Computed values

* CaLa<sub>4</sub>Zn<sub>5</sub> in P4/mmm, #123: r²SCAN shear modulus of elasticity 26.2 GPa, Young modulus 66.0 GPa, Poisson's ratio (μ) 0.26, calculated density 5.87 g/cm^3, bulk modulus −V(∂P/∂V) 45.7 GPa, elastic anisotropy (universal index) 0.59